{"formula": "HfZrSe₂Te₂", "case": "2D sheet", "xc": "GGA-PBE", "work function φ [eV]": 4.8}
{"formula": "FeCl₂", "case": "2D sheet", "xc": "GGA-PBEsol", "work function φ [eV]": 5.3}
{"formula": "Sb2TaNbTe8", "case": "sheet", "xc": "GGA-PBE", "work function φ [eV]": 4.4}
{"formula": "IrO₂", "case": "2D sheet", "xc": "GGA-PBEsol", "work function φ [eV]": 6.3}
{"formula": "CoFePBr", "case": "2D sheet", "xc": "GGA-PBEsol", "remark": "doubtful", "work function φ [eV]": 4.9}
{"formula": "Hf₂VS₄Se₂", "case": "2D sheet", "xc": "DFT-LDA", "work function φ [eV]": 5.9}
{"formula": "VS2", "case": "sheet, +3% uniaxial strain in its plane, at right angles to a shortest lattice vector, other dimensions held", "xc": "DFT-LDA", "work function φ [eV]": 5.7}
{"formula": "MoTaS₂Te₂", "case": "2D sheet", "xc": "GGA-PBE", "work function φ [eV]": 4.5}
{"formula": "NbSe2", "case": "sheet", "xc": "r²SCAN", "work function φ [eV]": 5.7}
{"formula": "WReS₄", "case": "2D sheet", "xc": "GGA-PBEsol", "work function φ [eV]": 4.4}
{"formula": "ReSeTe", "case": "2D sheet", "xc": "GGA-PBE", "remark": "doubtful", "work function φ [eV]": 3.5}
{"formula": "Mo₂Se₂TeS", "case": "2D sheet, under an in-plane biaxial strain of +1.5%", "xc": "RPBE", "work function φ [eV]": 4.9}
{"formula": "WMo2ReTe8", "case": "sheet", "xc": "GGA-PBEsol", "work function φ [eV]": 3.2}
{"formula": "TiOCl", "case": "2D sheet, under an in-plane biaxial strain of -1.2%", "xc": "DFT-LDA", "work function φ [eV]": 5.3}
{"formula": "TiTaS₂Te₂", "case": "2D sheet, under an in-plane biaxial strain of +2%", "xc": "GGA-PBE", "work function φ [eV]": 4.7}
{"formula": "ordered W₀.₅Mo₀.₅Se₂", "case": "2D sheet", "xc": "PBEsol+SOC", "work function φ [eV]": 5.1}